Calculated properties

* InGaZnO4 in a low-density amorphous state at 5.24 g/cm³, O atom (bonded to 1 In, 1 Ga and 1 Zn; 3.45 Å from the defect) at interstitial H (charge +1; as a hydroxyl; nearest metals In at 2.4 Å, In at 2.6 Å, Ga at 2.9 Å, Ga at 3.0 Å and Zn at 3.2 Å): LAK on r2SCAN geometries (remark: such values missed their lab check; a learned potential made the glass) quadrupole coupling C_Q of ¹⁷O 4.85 MHz
* reaction Ti(CH3)Cl3* + Al* → Ti(CH3)Cl2* + AlCl* on Al-terminated γ-TiAl(110): r2SCAN+rVV10//rev-vdW-DF2 (remark: this method puts whole depositions too far uphill; the energy of spin polarization is rev-vdW-DF2's; the slab's lower magnetic state isn't used) reaction energy (each species adsorbed separately) -0.43 eV